monoclinic Co2Ni8Pt5 intermetallic (C2/m, no. 12) by r2SCAN => formation energy -0.04 eV per atom